Computed values

| Crystal | Symmetry | System | Theory | Remark | Result |
|---|---|---|---|---|---|
| Mo3Si | Pm-3n | (110) surface, outer planes as cut: Mo2/Si2/Mo2/Mo2 at depths of 0.0/0.9/1.7/2.6 Å | rev-vdW-DF2 | not checked against measurements | surface energy (at mid-range chemical potentials) 2.97 J/m2; surface energy (Si-poor limit) 3.01 J/m2; surface energy (Si-rich limit) 2.93 J/m2 |
| ScAl7N8 | Cm | B on N's site, an ordered alloy, on the 2a site with 4 Al neighbours at a mean 1.94 Å | HSE | the host's gap may be too narrow | transition level above valence band (-1/-2) 3.33 eV; transition level below conduction band (-1/-2) 2.05 eV |
| V_O containing one H in amorphous In_5Ga_1Zn_6O_x | - | site average | HSE | a learned potential made the glass; not checked against measurements; the RPA puts such levels lower in energy; leaves out sites that trap nothing, so probably too deep for the whole film; some of its traps are shallow in r2SCAN, and may ionise in a larger cell | transition level below conduction band (+1/-1) -1.03 eV; transition level below conduction band (+1/-1, after any downhill hop at each charge) -1.18 eV |
| reaction Ta(CH3)* + H* → Ta* + CH4* on N-terminated ε-TaN(10-11) | - | - | rev-vdW-DF2 | this method puts whole depositions too far uphill | reaction energy (each species adsorbed separately) 1.25 eV |
| gas-phase dissociation AsH2(NHMe) → AsH(NHMe) + H | - | - | ωB97M-V//ωB97X-D3(BJ) | not checked against measurements | bond dissociation energy at 0 K 2.87 eV |
| β-N$_{4}$Si$_{3}$ | - | arsenic replacing silicon, global-minimum configuration found for each charge state | r²SCAN | not checked against measurements | relaxation volume (charge -1, Fermi level at the valence band top) 5.3 Å³; relaxation volume (charge -1, Fermi level at the conduction band bottom) 3.0 Å³; slope of the formation energy with tensile biaxial strain in the (001) plane (charge -1, Fermi level at the valence band top) -237 meV/%; slope of the formation energy with tensile strain under uniaxial stress along [100] (charge -1, Fermi level at the valence band top, minimum over orientations) -152 meV/%; slope of the formation energy with tensile strain under uniaxial stress along [100] (charge -1, Fermi level at the valence band top, maximum over orientations) 18 meV/% |
| hydroxylated ($\bar{1}$11) surface of monoclinic ZrO$_{2}$ with 4.5 bridging OH groups per nm² | - | Mo atom (bonded to 2 O and 2 Cl, and to 2 O of the surface) of intact adsorbed MoO2Cl2, surface concentration Γ = 0.75 nm⁻² | r2SCAN+rVV10 | a bond of the surface opens | shortest bond length Mo-O 1.70 Å; longest bond length Mo-O 1.75 Å; shortest bond length Mo-Cl 2.29 Å; longest bond length Mo-Cl 2.57 Å; shortest bond length Mo-O (to the surface) 2.00 Å; longest bond length Mo-O (to the surface) 2.19 Å |
| H_O in a stack of (010)-oriented m-HfO$_{2}$ between (001)-oriented TiN electrodes | - | 3-fold Hf-coordinated site in m-HfO$_{2}$, 9.9 Å from the electrode's outermost plane at interface 1, 9.4×10¹³ cm⁻² | LAK | one site in one model; not checked against measurements | formation energy at the electrode's Fermi level (against H2 molecules and O2 molecules) 5.89 eV |
| single-layer WS$_{2}$ stacked on polar single-layer CuInP$_{2}$S$_{6}$ | - | commensurate 2×2 on 1×1 cell with the polar layer strained, its dipole moment away from WS$_{2}$, contact on the side without Cu | optB86b-vdW | not checked against measurements | valence band offset (WS2's edge minus the polar layer's) 0.628 eV; valence band edge of WS2 relative to the vacuum below the polar layer -5.476 eV; conduction band offset (WS2's edge minus the polar layer's) 1.234 eV; conduction band edge of WS2 relative to the vacuum below the polar layer -3.581 eV |
| lanthanum substituted for hafnium and complexed with one oxygen vacancy at the head-to-tail 90° (011) domain boundary in orthorhombic Hf$_{0.5}$Zr$_{0.5}$O$_{2}$ (space group Pca21) | - | a twin that exchanges b and c, by the operation (a,c,b), cations ordered in planes that alternate along a, charge +1, defect at (0, 0, 0) and (0.25, -0.25, -0.25) of the non-polar parent's cell, 3-fold O site, one defect per 75 Å² of wall, wall moving with oxygen staying in its cation tetrahedron | r2SCAN+rVV10 | not checked against measurements; the periodic cell distorts the wall's potential step; the wall slides freely from some places; only estimated from the clean wall's barrier; uncorrected for its images' field, which can attract the wall | highest overall climb for the wall to pass the defect (easier direction) 0.679 eV; highest overall climb for the wall to pass the defect (harder direction) 0.679 eV |
| SiH2(NMe2)2 adsorbed on hydroxylated anatase TiO2(001), with 4.7 terminal OH per nm² | - | associative (non-dissociative) adsorption at 0.78 nm⁻² | r2SCAN+rVV10 | the real surface's reconstruction is left out | net Bader charge on the adsorbate 0.35 e; vacuum level shift on adsorption -0.69 eV |
| F on O's site in amorphous In-Ga-Zn oxide (In:Ga:Zn = 2:1:2) | - | at an O site originally bonded to Ga at 1.78 Å, Ga at 1.91 Å, In at 2.15 Å | HISS | a learned potential made the glass; not checked against measurements; one site in one model | transition level below conduction band (+1/-1) -0.94 eV |
| gas-phase reaction Co(acac)(C2H4)2 → Co(acac)(C2H4) + C2H4 | - | acac: acetylacetonato | a collision-limit estimate on PBE0-D3(BJ) | not checked against measurements; a ground state's spin is unsure | log10 of an upper bound on the high-pressure rate constant in s⁻¹ (200 °C) 12.5 |
| the gas-phase dissociative ionization e⁻ + Mo(CO)(PF3) → Mo(PF3) + CO⁺ + 2 e⁻ | - | - | CCSD(T)//ωB97X-D3(BJ) | not checked against measurements; some of this molecule's thresholds have a large triples correction; a ground state's spin is unsure | thermochemical threshold energy at 0 K 15.83 eV |
| β-Ga$_{2}$O$_{3}$ | C2/m, no. 12 | Sb$_{\mathrm{i}}$ migration, path: the lowest for long-range travel along one line, charge +3 | r²SCAN | not checked against measurements | migration barrier 0.98 eV |
| the hcp Ru(0001) / Zr-terminated CuAl2-type Zr2Si(110) junction | - | listed from the bottom up, matched at 4:1 surface cells, strained by up to 1%, each crystal's close-packed rows turned from the last one's by 27° | PBEsol + Landauer transport | the same calculation in r2SCAN missed its lab check on sharp joins of pure metals; an idealized interface | specific resistance 4.36 fΩ m²; mean electron reflection probability (incident from the lower Ru) 90.5 %; mean electron reflection probability (incident from the upper Zr2Si) 49.7 %; Landauer conductance per area 0.1608 ×10¹⁵ S/m² |
| amorphous ternary oxide containing gallium and zinc in a mole ratio of 1 to 5 | - | interstitial H (charge 0; with a neutral H atom or a hole on O) | r²SCAN | not checked against measurements; a learned potential made the glass; such forms are almost never the stable ones; some sites aren't minima in HSE06; some sites ionize in HSE06 | standard deviation of the whole ESR pattern from In, Ga and H hyperfine splittings (mean over 9 sites) 9.0 mT; standard deviation of the whole ESR pattern from In, Ga and H hyperfine splittings (lowest of 9 sites) 5.1 mT; standard deviation of the whole ESR pattern from In, Ga and H hyperfine splittings (highest of 9 sites) 12.0 mT; scatter (1σ) of the standard deviation of the whole ESR pattern from In, Ga and H hyperfine splittings (over 9 sites) 2.5 mT |
| vacancy–substitutional complex V_Te–Re_Mo in a freestanding 2H-MoTe$_{2}$ sheet | - | - | rev-vdW-DF2 | not checked against measurements | formation energy when neutral (from hcp Re, bcc Mo and solid Te) 3.48 eV |
| bare TiN(100) slab | - | reaction Ru(PhEt)(Et-chd) → Ru(PhEt)* + Et-chd* (Ru(PhEt)(Et-chd) = (1-ethyl-1,4-cyclohexadiene)(ethylbenzene)ruthenium) at a full inhibitor layer of acetic acid (bound by AcOH → C2H3O2* + ½ H2; 5.6 per nm²), 10 Pa gas pressure, 1.78 nm² cell | transition-state theory on optB88-vdW//r2SCAN+rVV10 | not checked against measurements; a structure isn't fully relaxed; from a constrained structure, not a true saddle; with estimated vibrations | log10 of the reaction probability per collision (250 °C) -44.9 |
| HCN adsorbate on the Hf/N-terminated HfN(100) facet | - | - | detailed balance with unit sticking on optB88-vdW//rev-vdW-DF2 | the same calculation in rev-vdW-DF2 missed its lab check on binding energies; the program warned about an electronic state | log10 of the desorption rate constant in s⁻¹ (200 °C) -3.5; log10 of the desorption rate constant in s⁻¹ (300 °C) 0.0; log10 of the desorption rate constant in s⁻¹ (400 °C) 2.5 |
| Ir | Fm$\bar{3}$m, no. 225 | Al on Ir's site at the intrinsic stacking fault on (111) | r²SCAN | this method missed its lab check | change in the fault energy per 1% of sites (estimated for a dilute random solution) -21.9 mJ/m² |
| LiNbO3-type LiO$_{3}$Ta | - | lanthanum replacing tantalum | HSE | less sure for a partly filled d or f shell; the host's gap is unsure | transition level above valence band (+4/+2) 1.25 eV; transition level below conduction band (+4/+2) 4.24 eV; transition level above valence band (+2/-2) 1.50 eV; transition level below conduction band (+2/-2) 3.99 eV |
| amorphous ternary oxide containing indium and gallium in a mole ratio of 1 to 5 | - | O atom (bonded to 3 Ga; 3.43 Å from the defect) at an O vacancy holding two H (charge 0; as two H on metals; the missing O was bonded to 1 In and 3 Ga; nearest metals Ga at 2.1 Å, Ga at 2.1 Å, In at 2.3 Å, Ga at 2.8 Å and In at 3.5 Å) | r²SCAN | such values missed their lab check; a learned potential made the glass | quadrupole coupling C_Q of ¹⁷O 4.40 MHz; field-gradient asymmetry η 0.32 |
| amorphous Al$_{2}$O$_{3}$ surface with an OH density of 7.2 nm⁻² | - | TiCl4 adsorbed, 10 Pa gas pressure, 1.11 nm² cell | transition-state theory on optB88-vdW//r2SCAN+rVV10 | not checked against measurements; one patch of a glass that a learned potential made; the slab has a lower form | log10 of the equilibrium fractional coverage by the intact molecule, ignoring reactions (250 °C) -0.3 |